BEEF-vdW run on NbW4Si10 (space group #139), As atom occupying a Si lattice site (As_Si) (site 3 of 5), x_As = 5% finished: density of states N(E) averaged over approximately EF ± 0.4 eV = 0.211 states/eV per atom
DFT (PBEsol) run on HfGa3 (space group #69) finished: density of states N(E) averaged over approximately EF ± 0.4 eV = 0.282 states/eV per atom
N12 run on Chevrel-phase NpMo6Se8 (space group #148) finished: density of states N(E) averaged over approximately EF ± 0.4 eV = 1.030 states/eV per atom, near-EF spin polarization = 8.43 %, largest single-site spin moment (m_max) = 0.508 μB
DFT (PBEsol) run on Mn2Ga3 (space group P4/m), Zn substituting for Ga (next to 8 Ga and 4 Mn), 1 in 18 finished: density of states N(E) averaged over approximately EF ± 0.4 eV = 0.533 states/eV per atom, near-EF spin polarization = -13.93 %, total spin moment ms of the cell = 28.84 μB, largest single-site spin moment (m_max) = 2.500 μB
HSE06 hybrid DFT run on TiWRu3Co3 (space group #115) finished: density of states N(E) averaged over approximately EF ± 0.4 eV = 0.634 states/eV per atom
HISS run on Au3In4Sn2 (space group #119), neutral C at an interstitial site (C_i), 45 atoms per supercell finished: density of states N(E) averaged over approximately EF ± 0.4 eV = 0.290 states/eV per atom
DFT (PBEsol) run on Sr2Zn4GaSn3 (space group #115), neutral B at an interstitial site (B_i), 30 atoms per supercell finished: density of states N(E) averaged over approximately EF ± 0.4 eV = 0.272 states/eV per atom
DFT (PBEsol) run on Ba3Hf2BiO9 (space group P-3), Y substituting for Ba (site 2 of 2), 1 in 9 (remark: doubtful: the average over energy may be far from the value at the Fermi level itself, and can even change the other way) finished: density of states N(E) averaged over approximately EF ± 0.4 eV = 0.177 states/eV per atom